Simulation summary

| crystal | space group | case | functional | remark | result |
|---|---|---|---|---|---|
| alpha-gallium(III) nitride | - | iron replacing gallium adjacent to indium replacing gallium (Fe_Ga–In_Ga), M_tot = 4 μ_B at q = +1, M_tot = 5 μ_B at q = 0 | HSE06 | such energies were too low in their lab check | vertical optical emission energy, conduction band to defect, charge +1 before capture 2.73 eV; vertical optical ionization energy, hole to the valence band, initial charge state +1 0.49 eV |
| baddeleyite-type hafnia | - | tungsten replacing hafnium adjacent to a hafnium vacancy defect (W_Hf–Vac_Hf), M_tot = 0 μ_B at q = -2, M_tot = 1 μ_B at q = -3 | r2SCAN | the host also self-traps holes; such energies were too low in their lab check | vertical emission energy for recombination of a valence band hole with the defect in charge state -3 2.40 eV; vertical optical ionization energy, hole to the valence band, initial charge state -2 4.18 eV |
| diamond cubic silicon | - | substitutional germanium adjacent to substitutional zinc (Ge_Si–Zn_Si), M_tot = 1 μ_B at q = -1, M_tot = 0 μ_B at q = -2 | r2SCAN | such energies were too low in their lab check | vertical optical emission energy, conduction band to defect, charge -1 before capture 0.21 eV; vertical defect-to-conduction-band transition energy, initial charge -2 0.34 eV; vertical emission energy for recombination of a valence band hole with the defect in charge state -2 0.43 eV; vertical optical ionization energy, hole to the valence band, initial charge state -1 0.56 eV |
| monoclinic zirconium dioxide | P2₁/c | chlorine replacing oxygen (Cl_O), on O bonded to 3 Zr at 2.09 Å on average, magnetization 1 μB per cell at charge +2 and 0 μB per cell at charge +1 | HISS | one charge is never the lowest (negative U); such values missed their lab check | vertical optical emission energy, conduction band to defect, charge +2 before capture 3.74 eV |
| wurtzite AlN | P63mc | Si on Al's site next to a vacancy of N, net spin 0 μB at charge +2 and 1 μB at charge +1 | HISS | the pair isn't bound at some charges; such values missed their lab check | vertical optical emission energy, conduction band to defect, charge +2 before capture 1.89 eV; vertical defect-to-conduction-band transition energy, initial charge +1 3.88 eV; vertical emission energy for recombination of a valence band hole with the defect in charge state +1 2.73 eV; vertical optical ionization energy, hole to the valence band, initial charge state +2 4.73 eV |
| ordered Hf₀.₅Zr₀.₅O₂ | Pc | nitrogen replacing oxygen (N_O), O site, 2 Hf + 2 Zr neighbours at a mean 2.19 Å, net moment 1 μB at charge +6 and 0 μB at charge +5 | r2SCAN | it has rearranged away from the named sites; one charge is never the lowest (negative U); an unsure charge correction; one charge would lose its carrier to a band; a lower structure may be missing; such energies were too low in their lab check | vertical optical emission energy, conduction band to defect, charge +6 before capture 4.03 eV |
| rutile (titania) | - | ruthenium replacing titanium (Ru_Ti), M_tot = 2 μ_B at q = 0, M_tot = 1 μ_B at q = -1 | r2SCAN | depends on the cell's size; the host also self-traps holes; such energies were too low in their lab check | vertical emission energy for recombination of a valence band hole with the defect in charge state -1 0.98 eV; vertical optical ionization energy, hole to the valence band, initial charge state 0 2.10 eV |
| sapphire (aluminum oxide) | - | molybdenum replacing aluminum (Mo_Al), M_tot = 3 μ_B at q = 0, M_tot = 2 μ_B at q = -1 | DD-r2SCAN | such values missed their lab check | vertical optical emission energy, conduction band to defect, charge 0 before capture 1.14 eV; vertical defect-to-conduction-band transition energy, initial charge -1 3.57 eV; vertical emission energy for recombination of a valence band hole with the defect in charge state -1 6.58 eV; vertical optical ionization energy, hole to the valence band, initial charge state 0 9.01 eV |
| monoclinic gallium(III) oxide | - | aluminum replacing gallium adjacent to an oxygen vacancy defect (Al_Ga–Vac_O), 6 O around the Ga site (mean 2.00 Å) and 3 Ga around the O site (mean 1.87 Å), M = 1 μ_B for charge +1, 0 μ_B for charge 0, charge +1 in its metastable form | r2SCAN | one charge is never the lowest (negative U); the pair isn't bound at some charges; such energies were too low in their lab check | vertical optical emission energy, conduction band to defect, charge +1 before capture 0.56 eV; vertical defect-to-conduction-band transition energy, initial charge 0 2.94 eV |